Calculated properties

Formula, Symmetry, System, Theory, Remark, Result
Al₄Co₃Cu, "P4/mmm, No. 123", "Cu_{Al}× (8-fold site), 32-atom cell", MS-B86bl, -, N(E) within ~0.4 eV of EF 0.368 states/eV per atom
ScTeI, Pmmn, "sheet, 2 layers", r²SCAN+D3(BJ), -, ionization potential 5.49 eV
Al₃GaIn₄N₈, "P3m1, No. 156", "B_{Al} (site 3 of 3), 1 in 9", r2SCAN, -, a 3.309 Å; cell length c 21.72 Å; average distance from the dopant site to its 4 nearest neighbors 1.737 Å; volumetric strain based on volume per atom -1.602 %
(110) Nb₅Ru surface, "P4/mmm, No. 123", 9.1 Å film, HISS, doubtful: it includes the strain energy of another functional's geometry, surface energy σ 2.68 J/m²
(010) CdMgTe₂ surface, "Cm, No. 8", 9.2 Å film, r2SCAN, -, surface energy σ 0.32 J/m²
β-NaS, P63/mmc, -, LDA, -, Voigt–Reuss–Hill shear modulus 17.06 GPa; Young's modulus (Voigt–Reuss–Hill average) 43.50 GPa; elastic tensor component C11 60.02 GPa; elastic tensor component C12 30.15 GPa; elastic tensor component C13 14.14 GPa; elastic tensor component C33 55.85 GPa
Bi₃GaS₃SeTe₂, "Pm, No. 6", -, r²SCAN+rVV10, doubtful, hole effective mass (harmonic mean over directions) 0.717 mₑ
(110) Al₃NbRh₂ surface, "P4/mmm, No. 123", 10.4 Å film, HSEsol+SOC, doubtful: it includes the strain energy of another functional's geometry, surface energy σ 2.24 J/m²